First-principles data

Mg2TiGeO6 [R3], -2% biaxial strain in the (0001) plane by PET-OMAD-S (machine-learned potential) => volume 10 Å³ per atom
ordered Mg0.75Zn0.25S [C2/m] by PET-OMat-S (machine-learned potential) => volume 18 Å³ per atom